Computed values

HSE06 gives the carbon–vacancy complex (CAs–VAs) in zinc blende gallium arsenide (most stable configuration of each charge state) (remark: the pair may not be bound; a charge isn't stable at this strain) a transition level above the valence band top at a hydrostatic volume change of +1.5% (0/-2) of 1.185 eV and a transition level above the valence band top at +2% biaxial strain in the (001) plane in the most favourable orientation (0/-2) of 1.040 eV.